{"formula": "GeO2-LAU at T = 194 K and p = 1 bar", "case": "unary Kr adsorption", "xc": "VASP (PBE-TS)", "activation barrier for intracrystalline diffusion [RT]": 14.2, "log10 KH (KH in mmol/g/bar)": 2.94}
{"formula": "Bi7CdO6Cl11", "sg": "P-1", "case": "(001) surface", "xc": "DFT-r2SCAN", "semilocal IP [eV]": 7.75, "semilocal electron affinity χ = E_vac − EC [eV]": 5.70}
{"formula": "CaBeSi", "sg": "P63/mmc", "case": "(10-10) slab", "xc": "DFT-r2SCAN", "electron work function [eV]": 3.5}
{"formula": "uranyl difluoride", "sg": "R-3m", "xc": "HSE06+D3", "calculated band-gap energy [eV]": 5.1}
{"formula": "WGe2", "sg": "I4/mmm", "case": "(103) surface", "xc": "r2SCAN+rVV10", "surface energy γ [J/m^2]": 2.1}
{"formula": "cubic CsPbF3", "sg": "Pm-3m", "xc": "DFT-r2SCAN", "total magnetic moment per atom [Bohr magnetons per atom]": 0.0}
{"formula": "calcite-type gallium orthoborate", "xc": "DFT-r2SCAN", "compression modulus [GPa]": 215}
{"formula": "Si: silicon with 1 F and 1 Sn added, and 3 Si removed, in charge state −1, structure 2808a6", "xc": "DFT-r2SCAN", "ΔE vs. initial structure [eV]": -1.18}
{"formula": "Zr2InN", "sg": "P63/mmc", "xc": "r2SCAN+rVV10", "total magnetic moment per atom [Bohr magnetons per atom]": 0.0}
{"formula": "PbCu2SiS4", "sg": "I-42m", "xc": "DFT-r2SCAN", "total magnetic moment per atom [Bohr magnetons per atom]": 0.0}
{"formula": "defect complex formed by inserting 1 F and 2 H into monoclinic HfO2 (+1 charge state, configuration 424458)", "xc": "Our DFT code (PBEsol)", "ΔE vs. initial structure [eV]": -0.75}
{"formula": "Rh2GeTe", "sg": "P21/c", "xc": "DFT-PBEsol", "E_f [eV/atom]": -0.4}
{"formula": "Al3GaSb4 region 1.45 µm thick with a doping level of 1 × 10¹⁵ cm⁻³", "xc": "golden-rule ionisation rates on PBE orbitals with energies matched to HSE06", "electron ionization threshold energy [eV]": 2.88}
{"formula": "Li3AlP2", "sg": "Cmce", "case": "H_{i} defect", "xc": "the study of a defect (r2SCAN, against HSE06's band edges)", "E_form (mid-gap Fermi level, growth conditions favoring the defect) [eV]": 1.53, "defect formation energy of interstitial hydrogen in the +1 charge state for EF at the top of the valence band [eV]": 0.43}
{"formula": "Ba2CaBiO6", "sg": "Fm-3m", "xc": "DFT-r2SCAN", "density ρ [g/cm3]": 6.35, "atomization energy per atom [eV/atom]": 4.79, "DOS at the Fermi level [per eV per atom]": 0.604}
{"formula": "Tl2Sn2TeS2", "sg": "R-3m", "xc": "HSE06+D3", "density ρ [g/cm3]": 7.19}